Computed values

Calculations on C2H4(ads) → 2 CH2(ads) on W(110) with optB88-vdW//rev-vdW-DF2 (remark: not checked against measurements) yield a ΔE of reaction with adsorbates at infinite separation of -0.36 eV.

Calculations on bond scission in a free Ni(PF3) molecule yielding Ni and PF3 with PBE0-D3(BJ)//ωB97X-D3(BJ) (remark: not checked against measurements; the double hybrid and the other functionals disagree) yield a bond dissociation energy (BDE) at 0 K of 1.09 eV.

With RPBE//PBE0-D3(BJ), we obtain for the gas-phase reaction Mo(acac)3 → Mo(CH3C(O)CHC(CH2)O)(acac)2 + H (acac: acetylacetonate) (remark: not checked against measurements) a Δ_rH(298 K) of 305.7 kJ mol⁻¹.

With r2SCAN-D4/SMD//B3LYP-D4, we obtain for the aqueous transformation of the reactants HCl and Zn(OH)(OZn(OH)(H2O)2)(H2O)2 into the products ZnCl(OH)(H2O)2 and Zn(OH)2(H2O)2 (undissociated solutes at 1 mol L⁻¹ in pure water, no explicit solvent molecules) (remark: checked against only a few measurements) a free energy of reaction ΔG_r (T = 25 °C) of -42.7 kJ mol⁻¹.

Calculations on Pca2₁ Hf0.5Zr0.5O2 with 6.25% Ge on the cation sites ((111) epitaxial film, -2% biaxial strain, alloy modeled by one Hf15Zr15Ge2O64 SQS) with LDA (remark: not checked against measurements) yield an orientationally averaged static dielectric constant, clamped cell of 23.2, a static dielectric constant normal to the film at fixed strain of 25.4, an average high-frequency dielectric constant ε_∞ of 5.30, a static k value along the long a-axis at fixed strain of 19.2, a clamped static relative permittivity along b of 24.4 and a static dielectric constant along the polar c axis at fixed strain of 26.2.

With ωB97M-V/SMD//B3LYP-D4, we obtain for the aqueous cleavage of the Al-N bond of Al(OH)2(H2O)-NHAl(OH)2(H2O) (a cluster model of AlN) by HF with H3O⁺ (3 further explicit waters, etchant at 1 mol/L, its parts already together, a path on which the metal first binds the new group) (remark: this method missed its lab check; includes the metal's uptake of water; the metal may hold too few waters; forms with a further bridge, which can be much lower, were left out) a G_rel of the reactant complex (RC) at 25 °C, with the infinitely separated reactants set to zero of -76.2 kJ mol⁻¹, a Gibbs free energy difference ΔG at 25 °C of transition state 1 (Al-F formation accompanied by H transfer) with respect to the sum of the isolated reactants of -16.8 kJ mol⁻¹, a ΔG of the intermediate vs. separated reactants (bond intact, new ligand other than H2O on the metal, 25 °C) of -107.3 kJ mol⁻¹, a G(TS2) − G(separated reactants) for Al–N bond breaking with H transfer at 25 °C of -30.3 kJ mol⁻¹ and a relative Gibbs energy of the post-reaction complex (25 °C, separated reactants as zero) of -127.8 kJ mol⁻¹.

Calculations on Nb5Se4 in I4/m (r2SCAN structure) with LAK + Boltzmann transport with a constant mean free path (remark: the same calculation in r2SCAN missed its lab check) yield a normal Hall coefficient at 295 K (low field along a, negative for n-type conduction) of -1.74 ×10⁻¹⁰ m³/C, a 295 K low-field ordinary Hall coefficient (B along c, electrons negative, holes positive) of -7.27 ×10⁻¹⁰ m³/C and an ordinary ⟨R_H⟩ (295 K, B → 0, orientation average) of -3.58 ×10⁻¹⁰ m³/C.

Calculations on Cl on C's site next to interstitial O in 4H-SiC in P63mc (in its lowest form at each charge) with HSE06 (remark: not checked against measurements) yield a ΔV_rel (q = +3, E_F = E_V) of 20.2 Å^3, a ΔV_rel (q = +3, E_F = E_C) of 21.2 Å^3, a sensitivity of the defect formation energy to biaxial tensile strain in the (001) plane, charge state +3, electron chemical potential at the VBM of -724 meV/%, a strain derivative of the defect formation energy for uniaxial stress along [100] (tensile strain positive), charge state +3, E_F at the VBM, minimum over defect orientations of -345 meV/% and a strain coefficient of the formation energy (tension positive) for uniaxial loading along [100] with free lateral relaxation, most positive over orientations, charge +3, Fermi level at E_V of -183 meV/%.

Calculations on Al/Ir-terminated IrAl(110) with adsorbed O2 with rev-vdW-DF2 (remark: this method missed its lab check; some starts fell apart, so it may be short-lived) yield an adsorbate binding energy (negative = attractive) of -1.30 eV and an E_f (vs. H2O(g), H2(g)) of 3.56 eV.

Calculations on an O atom (neighbours In at 2.09 Å (which has 6 O), In at 2.15 Å (6 O), In at 2.18 Å (6 O), In at 2.32 Å (6 O)) in am-In2O3 (melt-quench model no. 2, without defects, 1 eV smearing, energy calibration from the experimental ZnO peak position) with r2SCAN with half a core hole (remark: not checked against measurements; a learned potential made the glass) yield an O K-edge XANES peak height (absolute cross section, peak 1 of 3) of 1.18 Mb, an O K-edge XAS peak cross-section (peak 2 of 3) of 1.08 Mb and a σ_abs at the 3rd of 3 O K-edge peaks of 0.38 Mb.

Calculations on the reaction C2F3O2* + H2 → CF3COOH + H* at a full inhibitor layer of CF3COOH (bound by CF3COOH + OH* → C2O2F3* + H2O; 0.7 per nm²) on amorphous SiO2 with a methylated surface, used as a model of SiOCH, having 2.8 Si-CH3 and 1.4 OH per square nanometer (A = 1.45 nm² per cell) with r2SCAN+rVV10 (remark: one patch of a glass that a learned potential made; the slab may have a lower form) yield a bond distance of the new H-Si bond in the final state of 1.47 Å.

With scalar-relativistic Hartree-Fock, we obtain for an isolated neutral Ge–In atom pair (zero of energy at infinitely separated atoms, lowest electronic state obtained) (remark: not checked against measurements) an interaction energy at a separation of 2.4 Å of -0.990 eV.

Calculations on V_O defect in the interface region of a-Al2O3 on a-In3GaZn2O8 (2.6 Å into the amorphous In3GaZn2O8 from interface 1, total charge 0, reaction: the O vacancy + H2 → 2 H on its cations) with r2SCAN + transition-state theory with a kT/h prefactor (remark: one path at one site in one model; not checked against measurements) yield a log10 of the ZPE-corrected reverse rate constant in s⁻¹ at 125 °C of 1.9 and a log10 of the ZPE-corrected reverse rate constant in s⁻¹ at 400 °C of 6.7.

Calculations on polar orthorhombic (Pca21) ZrO2 with Sb on 6.25% of the cation sites and compensating vacancies on 1.56% of the O sites (stress-free, one quasi-random Zr30Sb2O63 cell) with LDA yield an orientationally averaged static dielectric constant, clamped cell of 25.5, a static k value along the long a-axis at fixed strain of 22.7, a clamped static relative permittivity along b of 27.3 and a static dielectric constant along the polar c axis at fixed strain of 26.7.

Calculations on a H–Si defect pair (H_i–Si_Zr) in monoclinic zirconium oxide (charge +1, C1 symmetry, local vibrational mode: the 3rd highest of 6, mainly a stretch of O-Si) with r2SCAN yield a normalized kinetic energy distribution (KED) weight in the mode for a neighboring O atom 1.62 Å away from the defect's Si of 0.51, a fraction of the mode's kinetic energy localized on the defect's Si atom of 0.35 and a normalized kinetic energy distribution (KED) weight in the mode for a neighboring O atom 1.64 Å away from the defect's Si of 0.07.

With r2SCAN on r2SCAN+rVV10 geometries, we obtain for a surface Ru atom (bonded to H, 6 Al and 4 Ru; level with the adsorbate-free surface's top heavy atom) beside reacted HCl (split into Cl (on Al and Ru) and H (on Ru)) on bare, unpassivated (110) RuAl (adsorption density 1.00 nm⁻²) (remark: other products may be lower) a Q_Bader of Ru (ground state) of -1.62 e and a q_Bader(Ru) with the core hole (hole charge included) of -1.48 e.

Calculations on an inhibitor layer of diethyl sulfide (bound by Et2S → Et2S*) on amorphous HfO2 with 6.7 OH/nm² (A = 1.19 nm² per cell) with ωB97M-V//r2SCAN+rVV10 (remark: r2SCAN+rVV10 missed its lab check on layers' densities and losses; one patch of a glass that a learned potential made; this layer may not form) yield an areal density at saturation (limit: no sites left, or further molecules bound more than 0.5 eV less strongly than the first) of 0.8 molecules per nm².

Calculations on an O atom (of a hydroxyl; neighbours Zn at 2.00 Å (which has 4 O), Zn at 2.03 Å (4 O), Zn at 2.08 Å (6 O); H at 1.002 Å; 1.0 Å from the defect) at interstitial H (charge +1; as a hydroxyl; nearest metals Zn at 2.4 Å, Zn at 2.4 Å, Zn at 2.5 Å, Zn at 2.7 Å and Zn at 2.8 Å) in In-Ga-Zn oxide (amorphous, 1:1:4 metal atomic ratio) with LAK with a full core hole on r2SCAN geometries (remark: such values missed their lab check; a learned potential made the glass) yield an O K-edge XAS onset shift vs. the same atom in the defect-free structure of 1.74 eV and a shift in the center of gravity of the O K-edge absorption relative to the same atom without the defect of 1.24 eV.

With r2SCAN+rVV10, we obtain for an N atom (bonded to N and O) of intact adsorbed N2O on (111) surface of iridium with 25% of its fcc hollows occupied by oxygen in a 2×2 superstructure (adsorption density 0.98 nm⁻²) (remark: at best metastable, as a reacted form is lower) a d(N–N) of 1.13 Å, a bonded N–O distance of 1.18 Å and a Δz above the uppermost heavy atom of the adsorbate-free surface of 2.0 Å.

Calculations on TaN (tantalum(III) nitride) in P-6m2 (WC-type, uniaxial strain perpendicular to (0001), lateral lattice parameters fixed) with r2SCAN (remark: past the first instability in r2SCAN) yield a ρv² of the slowest elastic wave at 15% elongation of 65.7 GPa, a ρv² of the slowest elastic wave at 18% elongation of 36.3 GPa and a ρv² of the slowest elastic wave at 27% elongation of -35.0 GPa.

With transition-state theory on HSE06-D3(BJ)//r2SCAN+rVV10, we obtain for 1-hexyne adsorbed on amorphous Si3N4 surface with 4.3 NH2 nm⁻² and 4.3 NH nm⁻² (A = 1.16 nm² per cell) (remark: not checked against measurements; one patch of a glass that a learned potential made; the slab has a lower form) a k_B T² d ln k_des/dT for molecular desorption at 250 °C of 0.77 eV, a common logarithm of k_des in s⁻¹ for the molecularly adsorbed species leaving intact at 150 °C of 8.0, a common logarithm of k_des in s⁻¹ for the molecularly adsorbed species leaving intact at 250 °C of 9.8, a common logarithm of k_des in s⁻¹ for the molecularly adsorbed species leaving intact at 350 °C of 11.0 and a common logarithm of k_des in s⁻¹ for the molecularly adsorbed species leaving intact at 450 °C of 11.8.

With ωB97M-V//ωB97X-D3(BJ), we obtain for the gas-phase ion-pair formation e⁻ + TiCpF2 → TiF2⁺ + Cp⁻ + e⁻ (remark: not checked against measurements) a 0 K thermochemical limit for the reaction of 10.17 eV.

Calculations on a shorted FeCAP made of (111)-oriented Pca21 Hf0.5Zr0.5O2 and Ru(0001) electrodes (6 cation planes thick, ordered alloy, hcp Ru strained to fit the film, abrupt single-domain model, polarization counted from cubic fluorite, with Ta in place of all the outermost cations and 1/2 O added for each outermost cation at its top interface, at the top electrode) with PBEsol with a finer k-mesh on r2SCAN+rVV10 geometries (remark: the same calculation in r2SCAN+rVV10 missed its lab check; includes any change in the interface's bonding) yield an n-type Schottky barrier for P away from the electrode relative to P toward it of -0.12 eV.

With scalar-relativistic r2SCAN, we obtain for an isolated pair of neutral As and Os atoms (lowest electronic state found, head-on collision, by centre-of-mass energy) (remark: not checked against measurements; lacks spin-orbit coupling, which matters here) a minimum interatomic separation R_min in a collision at 1 eV of 1.732 Å, a minimum interatomic separation R_min in a collision at 3 eV of 1.679 Å, a minimum interatomic separation R_min in a collision at 10 eV of 1.559 Å, a minimum interatomic separation R_min in a collision at 30 eV of 1.384 Å, a minimum interatomic separation R_min in a collision at 100 eV of 1.139 Å and a minimum interatomic separation R_min in a collision at 300 eV of 0.906 Å.